Calculated properties

LaC2BrO6 (space group C2/c) by HSE06 => calculated E_g^dir 5.01 eV, calculated energy gap including spin-orbit interaction 4.92 eV